formula & system & method & remark & result \\
\hline
amorphous Ga-Zn oxide (Ga:Zn = 2:1) & Zn atom (bonded to 4 O at 1.93 to 2.05 Å), defect-free, quenched sample 1 & HSE06 on r2SCAN geometries & such values missed their lab check; a learned potential made the glass & ⁶⁷Zn quadrupole coupling constant (C_Q) -26.2 MHz \\
RuCp2 adsorbed on bare Ru(0001) & coverage 0.99 per nm², intact & rev-vdW-DF2 & the same calculation in r2SCAN+rVV10 missed its lab check; partly dissociated, with a bond stretched by over 18%; at best metastable, as a reacted form is lower in r2SCAN+rVV10 & E_ad (negative values indicate attraction to the surface) -1.55 eV \\
gaseous CH2FCN & name: fluoroacetonitrile & ωB97M-V//ωB97X-D3(BJ) & unsure, as CCSD(T) disagrees & ionization energy without geometry relaxation 12.71 eV \\
ThCr2Si2-type Pd₂LaAs₂ & r2SCAN structure & r2SCAN + spin-orbit coupling + Boltzmann transport with a constant relaxation time & the same calculation in r2SCAN missed its lab check on Hall coefficients for a constant mean free path & weak-field ordinary Hall coefficient at 295 K with the magnetic field along the a axis 1.90 ×10⁻¹⁰ m³/C; low-field ordinary Hall coeff. (295 K, B ∥ c, n-type negative) 0.680 ×10⁻¹⁰ m³/C; orientationally averaged weak-field ordinary Hall coefficient at 295 K 1.49 ×10⁻¹⁰ m³/C \\